According to r2SCAN meta-GGA, Al7Ba2Zr2 (P-3m1, no. 164) has a net magnetization of 0.00 μB/atom.